DFT results

PET-MAD-S 1.6 (machine-learned potential) predicts that the (010) surface plane of thallium vanadium oxide (TlVO₃) (space group Pbcm, orthorhombic) (16.4 Å film) has a surface energy per unit area of 0.27 J m⁻². r²SCAN predicts that the (001) surface of SnGeO4 (space group P2/c) (5.1 Å film) (remark: doubtful: it includes the strain energy of another functional's geometry) has a surface energy per unit area of 1.24 J m⁻². In the lab, Ag (Fm-3m) shows a mean surface energy of 1.14 J/m². PET-OMAD-S (machine-learned potential) gives the (0001) surface plane of 4H hexagonal Ag (12.1 Å film) a surface energy per unit area of 0.98 J m⁻². rev-vdW-DF2 predicts that the (112̄0) surface plane of cadmium zinc selenide (CdZn₄Se₅) (space group R3m, rhombohedral) (6.2 Å film) (remark: doubtful: it includes the strain energy of another functional's geometry) has a surface energy per unit area of 0.46 J m⁻². revPBE predicts that the (010) surface plane of PtPdGeSi (space group Pmc2₁, orthorhombic) (12.2 Å film) (remark: doubtful: it includes the strain energy of another functional's geometry) has a surface energy per unit area of 1.24 J m⁻². r²SCAN+rVV10 predicts that the (100) surface plane of cobalt nickel silicide (Co₂NiSi₆) (space group I4/mmm, tetragonal) (3.8 Å film) (remark: doubtful: it includes the strain energy of another functional's geometry) has a surface energy per unit area of 1.94 J m⁻². SevenNet-l3i5 (machine-learned potential) predicts that the (010) surface plane of Cd₃SeTe₂ (space group Imm2, orthorhombic) (6.7 Å film) has a surface energy per unit area of 0.21 J m⁻². PBEsol predicts that the (001) surface of NiAl5 (space group P2/m) (6.6 Å film) has a surface energy per unit area of 1.02 J m⁻². In the lab, Cu (Fm-3m) shows a mean surface energy of 1.67 J/m². MEAM (force field) gives the (0001) surface of hcp Cu (space group P63/mmc) (16.5 Å film) a surface energy per unit area of 1.15 J m⁻². PBEsol predicts that the (112̄0) surface plane of titanium tantalum carbide (TiTaC₂) (space group R3̄m, rhombohedral) (4.6 Å film) has a surface energy per unit area of 3.95 J m⁻². PW91 predicts that the (112̄0) surface plane of Al₂NP (space group R3m, rhombohedral) (6.9 Å film) has a surface energy per unit area of 0.58 J m⁻². LDA predicts that the (110) surface of OsRuAl4 (space group C2/m) (11.8 Å film) (remark: doubtful: it includes the strain energy of another functional's geometry) has a surface energy per unit area of 2.61 J m⁻².